{"compound": "V_O defect in amorphous InGaZnO4 with a low density of 5.24 g/cm³", "system": "168-atom sample no. 5, Fermi level at the conduction band minimum, against ½O2", "method": "DD-PBE0", "remark": "a learned potential made the glass; not checked against measurements", "formation energy at the most stable site in charge state 0 [eV]": 2.55}
{"compound": "amorphous indium gallium zinc oxide (In:Ga:Zn = 1:3:2 in atomic ratio) with interstitial hydrogen", "system": "168-atom sample no. 2, Fermi level at the conduction band minimum, against ½H2", "method": "hybrid DFT (HSE06)", "remark": "a learned potential made the glass; not checked against measurements; includes a lasting rearrangement of the glass", "ΔEf of OH adjacent to two trapped electrons at its lowest-energy site (q = -1) [eV]": 0.23}
{"compound": "interstitial H in amorphous In-Zn oxide (In:Zn = 2:1)", "system": "168-atom sample no. 2, Fermi level at the conduction band minimum, against ½H2", "method": "DFT (r2SCAN)", "remark": "a learned potential made the glass; not checked against measurements; the trap may ionise in a larger cell; includes a lasting rearrangement of the glass", "ΔEf of OH adjacent to two trapped electrons at its lowest-energy site (q = -1) [eV]": 0.54}
{"compound": "amorphous indium gallium zinc oxide (In:Ga:Zn = 2:3:1 in atomic ratio) with interstitial hydrogen", "system": "174-atom sample no. 5, Fermi level at the conduction band minimum, against ½H2", "method": "HSE06 (relaxed in HSE06)", "remark": "a learned potential made the glass; not checked against measurements", "formation energy at the most stable site in charge state +1 [eV]": -1.06, "lowest formation energy over sites at charge -1, considering only hydride configurations at -1 [eV]": 0.62}